{"compound": "model Ru native oxide: disordered RuO2 overlayer on Ru(0001), 3.8 OH per nm²", "system": "full inhibitor layer of butanethiol (bound by BuSH + OH* → C4H9S* + H2O), 1.57 nm² surface unit cell, packing density 3.8 molecules/nm²", "method": "r2SCAN+rVV10", "remark": "its electronic state is in doubt; one patch of a glass that a learned potential made; sensitive to the site", "mean length of the S-Ru bonds to the surface [Å]": 2.36, "mean Bader charge of a molecule's largest adsorbed fragment [e]": -0.12, "change in the cell's dipole moment from the uninhibited surface (positive if its positive end points outward) [e Å]": 1.25}
{"compound": "clean (0001) facet of Ru", "system": "full inhibitor layer of butanethiol (bound by BuSH → C4H9S* + ½ H2), 1.57 nm² surface unit cell, packing density 5.7 molecules/nm²", "method": "r2SCAN+rVV10", "mean length of the S-Ru bonds to the surface [Å]": 2.37, "mean Bader charge of a molecule's largest adsorbed fragment [e]": -0.35, "change in the cell's dipole moment from the uninhibited surface (positive if its positive end points outward) [e Å]": 1.94}